Computed values

Compound & Symmetry & System & Theory & Mean electron mass [electron masses] & observed \\
\hline
chalcopyrite cadmium silicon arsenide & - & -2.25% biaxial strain in the (100) plane, other dimensions held & r2SCAN & 0.33 & - \\
Mg$_5$HgS$_4$Se$_2$ & P3m1 & -1.5% biaxial strain in the (11-20) plane & MGGAC & 0.32 & - \\
beta-SnS & Cmcm & +1% biaxial strain in the (010) plane & optB88-vdW & 0.23 & unstrained SnS (orthorhombic, Pnma): electron mass = 0.45 m_e (density-of-states) \\
PAt$_3$ & R-3 & +1.5% biaxial strain in the (0001) plane, other dimensions held & rev-vdW-DF2 & 0.32 & - \\